Calculations on RbCeRuH6 (No. 216) with DFT-r2SCAN yield a Vzz at the Rb nucleus of 0.00 ×10²¹ V/m², a Vzz at the Ce nucleus of 0.00 ×10²¹ V/m², a Vzz at the Ru nucleus of 0.00 ×10²¹ V/m², a Vzz at the H nucleus of 0.84 ×10²¹ V/m², a quadrupole asymmetry parameter for hydrogen of 0.04 and a size of the H NMR quadrupolar coupling CQ of 0.058 MHz.